Computed values

According to PBEsol, tetragonal LaLuCu2O2Te2 (space group P4mm) has a frequency of the lowest Γ-point optical mode (negative values denote imaginary frequencies) of 48.17 1/cm.

According to r2SCAN, trigonal cesium tellurite (Cs2TeO3) (space group P321) has a frequency of the lowest Γ-point optical mode (negative values denote imaginary frequencies) of 45.87 1/cm, an average ε∞ of 2.805, a long-wavelength refractive index n∞ averaged over polarisation directions of 1.675 and an optical anisotropy Δn (ne − no) of -0.036.